According to r2SCAN molecular dynamics, the recoil ejection of SiF2 from the surface of pristine Si(100) in the p(2×2) buckled-dimer reconstruction after an uptake of 10.2 F atoms nm⁻² (SiF2 with 2 Si-Si bonds to the surface given a translational kick straight out along the normal, its Si starting 1.49 Å under the highest atom, in a 1.18 nm² cell at 0 K) (remark: not checked against measurements) has an estimated final outward KE of escaped SiF2 following a recoil of 5.413 eV of 0.40 eV.